W$_2$V$_7$Ge (space group Cmmm); r²SCAN; E$_f$: -0.13 eV atom⁻¹
Ga$_2$CuAsSe$_2$ (space group I$\bar{4}$m2); AFQMC on cohesion (against r2SCAN); AFQMC correction to the cohesive energy: 0.05 eV atom⁻¹
Ta2Ru3 (space group Pnma); r²SCAN; bulk elastic modulus: 272 GPa
TiPt$_3$K$_2$Cl$_{12}$ (space group P$\bar{1}$); r²SCAN; net magnetization: 0.00 μ_B/atom